DFT results

PBE0-D3(BJ)//ωB97X-D3(BJ) predicts that the ligand-exchange pathway from Al(C2H5)3 + Si2H6 to AlH(C2H5)2 + CH3CH2SiH2SiH3 in the gas phase (remark: not checked against measurements) has a ΔrH(298 K) of -3.5 kJ mol⁻¹.

ωB97M(2)//PBE0-D3(BJ) predicts that the gas-phase reaction cymene → cyclo[C(C(CH2)(CH3))CHCHC(CH3)CHCH] + H2 (cymene: p-cymene) (remark: not checked against measurements) has a ΔrH(298 K) of 120.6 kJ mol⁻¹.

optB88-vdW//PBE0-D3(BJ) predicts that the gas-phase reaction Zn(C2H5)(dmap) → Zn(dmap) + C2H5 (dmap: 1-dimethylamino-2-propoxide) (remark: not checked against measurements) has a ΔrH(298 K) of 270.8 kJ mol⁻¹.

ωB97M(2)//PBE0-D3(BJ) predicts that the gas-phase reaction InMe2(NEt2) → InHMe2 + EtN=CHMe (remark: not checked against measurements) has a ΔH_rxn at 298 K of 94.0 kJ mol⁻¹.

r2SCAN-D4//PBE0-D3(BJ) predicts that the gas-phase reaction TiCp2(NMe2)2 → TiCp2H(NMe2) + MeN=CH2 (remark: not checked against measurements) has a ΔH_rxn at 298 K of 121.9 kJ mol⁻¹.

ωB97M(2)//PBE0-D3(BJ) predicts that the gas-phase reaction CH3C(CH3)2CH3 → CH3C(CH3)CH3 + CH3 has a ΔrH(298 K) of 372.4 kJ mol⁻¹.

PBE0-D3(BJ) gives the gas-phase reaction AlEt2Cl + NH3 → AlEt2(NH2) + HCl (remark: not checked against measurements) a ΔH_rxn at 298 K of 76.5 kJ mol⁻¹ and a ΔS(298 K, 1 bar) for the reaction of -12 J/(mol K).

r2SCAN-D4//PBE0-D3(BJ) predicts that the gas-phase reaction Lu(OiPr)3 → Lu(OH)(OiPr)2 + propene (remark: not checked against measurements) has a ΔH_rxn at 298 K of 67.8 kJ mol⁻¹.

r2SCAN-D4//PBE0-D3(BJ) predicts that the gas-phase reaction SeEt2 → SeHEt + C2H4 (remark: not checked against measurements) has a ΔH_rxn at 298 K of 98.9 kJ mol⁻¹.

r2SCAN-D4//PBE0-D3(BJ) predicts that the gas-phase reaction B(OEt)3 + NH3 → B(NH2)(OEt)2 + EtOH (remark: not checked against measurements) has a ΔH_rxn at 298 K of 38.0 kJ mol⁻¹.

ωB97M-V//PBE0-D3(BJ) gives the gas-phase reaction Al(iPr-amd)3 + H2O → Al(OH)(iPr-amd)2 + HiPr-amd (iPr-amd: N,N'-diisopropylacetamidinato) (remark: not checked against measurements) a ΔH_rxn at 298 K of 4.4 kJ mol⁻¹, a reaction free energy at 298 K and 1 bar of -23 kJ mol⁻¹, a reaction free energy at 500 K and 1 bar of -40 kJ mol⁻¹ and a reaction free energy at 700 K and 1 bar of -57 kJ mol⁻¹.

r2SCAN-D4//ωB97X-D3(BJ) gives the gas-phase reaction RuO4 + Si(OH)2(OSiH3)2 → RuO3(OSi(OH)(OSiH3)2)(OH) (second reactant: a molecular model of a geminal silanol; surface modeled: silica) (remark: not checked against measurements; a species has a lower, rearranged form) a ΔrH(298 K) of 84.9 kJ mol⁻¹.

optB88-vdW//PBE0-D3(BJ) gives the gas-phase reaction SiH3N(C(CH3)(NCH3))(CH3) → HMe-amd + SiH2 (HMe-amd: N,N'-dimethylacetamidine) (remark: not checked against measurements) a ΔrH(298 K) of 270.3 kJ mol⁻¹.

r2SCAN-D4//ωB97X-D3(BJ) predicts that the oxidative addition reaction Mo(CO)5 + CH3CH2I → Mo(C2H5)I(CO)5 in the gas phase (remark: the same calculation in ωB97M-V missed its lab check on transition metals' reaction enthalpies; a species has a lower, rearranged form) has a ΔrH(298 K) of -33.2 kJ mol⁻¹.

CCSD(T)//PBE0-D3(BJ) gives the gas-phase reaction SiCl3(OiPr) → SiHCl3 + Me2CO (remark: not checked against measurements) a ΔH_rxn at 298 K of 167.8 kJ mol⁻¹.

optB88-vdW//PBE0-D3(BJ) predicts that the gas-phase reaction Al(N(CH3)2)3 → Al(N(CH3)2) + CH3N(CH3)N(CH3)CH3 (remark: not checked against measurements) has a ΔrH(298 K) of 337.6 kJ mol⁻¹.

r2SCAN-D4//PBE0-D3(BJ) gives the gas-phase reaction Al(acac)Cl2 → Al(CH3C(O)CHC(CH2)O)Cl2 + H (acac: acetylacetonate) (remark: not checked against measurements) a ΔrH(298 K) of 370.0 kJ mol⁻¹.

optB88-vdW//PBE0-D3(BJ) gives the gas-phase reaction Cu(acac)2 → Cu(acac)(CH3) + CH3C(O)CHCO (acac: acetylacetonate) (remark: not checked against measurements) a ΔrH(298 K) of 231.9 kJ mol⁻¹.

PW6B95-D3(BJ)//ωB97X-D3(BJ) gives the gas-phase reaction SiCl3(CH2CH2CH3) + cyclo[OSiH2OSiH2] → SiCl2(CH2CH2CH3)(OSiH2OSiH2Cl) (second reactant: a molecular model of a siloxane ring of two Si; surface modeled: silica) (remark: not checked against measurements) a ΔrH(298 K) of -155.0 kJ mol⁻¹.

ωB97M(2)//PBE0-D3(BJ) gives the gas-phase reaction Zr(NEtMe)4 → Zr(NHMe)(NEtMe)3 + C2H4 (remark: not checked against measurements) a ΔH_rxn at 298 K of 80.0 kJ mol⁻¹.

RPBE//PBE0-D3(BJ) predicts that the gas-phase reaction cyclo[CH(CH3)CH2CH2CH2CH2CH2] → cyclo[CH(CH3)CH2CH2CHCHCH2] + H2 (remark: not checked against measurements) has a ΔrH(298 K) of 97.3 kJ mol⁻¹.

CCSD(T)//PBE0-D3(BJ) predicts that the gas-phase reaction MoOBr4 + NH3 → MoOBr3(NH2) + HBr (remark: not checked against measurements) has a ΔH_rxn at 298 K of 14.0 kJ mol⁻¹.

rev-vdW-DF2//PBE0-D3(BJ) predicts that the gas-phase reaction TaH3Cp2 → TaHCp2 + H2 (remark: not checked against measurements) has a ΔrH(298 K) of 132.7 kJ mol⁻¹.

PBE0-D3(BJ) predicts that the gas-phase reaction Ga(OEt)3 + H2O → Ga(OH)(OEt)2 + EtOH (remark: not checked against measurements) has a ΔH_rxn at 298 K of 0.4 kJ mol⁻¹ and a ΔS(298 K, 1 bar) for the reaction of 34 J/(mol K).